Computed values

Q: What does r2SCAN give for Pd2RbF5 in Imma, No. 74 (absolute temperature 300 K)?
A: The median mean free path of heat carriers is 2.0 nm, the median speed of heat-carrying phonons is 1.6 km s⁻¹ and the median τph (heat carriers) is 1.4 ps.